Calculated properties

- sapphire (alumina), O–C complex (O_i–C_Al), charge 0, spin 1/2, about C1 symmetry, nucleus: O with 1 C at 1.32 Å and 2 Al at 1.93 to 1.98 Å, 3.45 Å from the atom with the most spin: DFT-HSE06 (remark: this charge is never the stable one) smallest-magnitude principal value of the ¹⁷O hyperfine tensor 0.36 MHz, ¹⁷O principal hyperfine coupling constant (middle by magnitude) -0.39 MHz, ¹⁷O HFC principal value A_ii (greatest in magnitude) -18.9 MHz, core-polarization contribution to the ¹⁷O isotropic hyperfine coupling constant 4.69 MHz
- α-quartz SiO2 in P3221, Zr on Si's site, charge -1, spin 1/2, about C2 symmetry, nucleus: O with 1 Si at 1.58 Å and 1 Zr at 2.00 Å, 2.0 Å from the atom with the most spin, mean of 2 alike: DFT-HSE06 (remark: a lower, rearranged state exists) smallest-magnitude principal value of the ¹⁷O hyperfine tensor 1.70 MHz, ¹⁷O principal hyperfine coupling constant (middle by magnitude) 2.75 MHz, ¹⁷O HFC principal value A_ii (greatest in magnitude) -10.2 MHz, core-polarization contribution to the ¹⁷O isotropic hyperfine coupling constant 2.46 MHz
- ordered Hf0.5Zr0.5O2 in Pc, #7, vacancy on the Hf sublattice (VHf), polar orthorhombic phase, Hf and Zr in alternate (001) planes, charge -1, spin 1/2, about C1 symmetry, nucleus: O with 1 O at 1.32 Å and 1 Zr at 2.42 Å, part of the defect and with the most spin: DFT-HSE06 (remark: the state is in doubt) smallest-magnitude principal value of the ¹⁷O hyperfine tensor 49.5 MHz, ¹⁷O principal hyperfine coupling constant (middle by magnitude) 52.3 MHz, ¹⁷O HFC principal value A_ii (greatest in magnitude) -264 MHz, core-polarization contribution to the ¹⁷O isotropic hyperfine coupling constant 87.7 MHz
- monoclinic HfO2 in P21/c, interstitial H, charge 0, spin 1/2, about C1 symmetry, nucleus: O with 1 H at 1.80 Å and 3 Hf at 2.07 to 2.15 Å, 1.8 Å from the atom with the most spin: DFT-HSE06 (remark: this charge is never the stable one) smallest-magnitude principal value of the ¹⁷O hyperfine tensor -51.3 MHz, ¹⁷O principal hyperfine coupling constant (middle by magnitude) -51.8 MHz, ¹⁷O HFC principal value A_ii (greatest in magnitude) -121 MHz, core-polarization contribution to the ¹⁷O isotropic hyperfine coupling constant 18.9 MHz
- IGZO in P2/m, #10, Ag substitutional on Ga (AgGa), Ga and Zn ordered in rows, charge +1, spin 1/2, about Cs symmetry, nucleus: O with 2 Ga at 1.89 to 1.91 Å and 1 Zn at 2.02 Å, 2.62 Å from the atom with the most spin, mean of 2 alike: DFT-HSE06 smallest-magnitude principal value of the ¹⁷O hyperfine tensor 2.18 MHz, ¹⁷O principal hyperfine coupling constant (middle by magnitude) 2.45 MHz, ¹⁷O HFC principal value A_ii (greatest in magnitude) -14.7 MHz, core-polarization contribution to the ¹⁷O isotropic hyperfine coupling constant 4.46 MHz
- zircon-type hafnium silicate, Al substitutional on Si (AlSi), charge +1, spin 1, about C2 symmetry, nucleus: O with 1 Si at 1.63 Å and 2 Hf at 2.13 to 2.27 Å, 2.79 Å from the atom with the most spin, mean of 2 alike: DFT-HSE06 (remark: a lower, rearranged state exists) smallest-magnitude principal value of the ¹⁷O hyperfine tensor 0.73 MHz, ¹⁷O principal hyperfine coupling constant (middle by magnitude) 0.92 MHz, ¹⁷O HFC principal value A_ii (greatest in magnitude) -5.79 MHz, core-polarization contribution to the ¹⁷O isotropic hyperfine coupling constant 1.67 MHz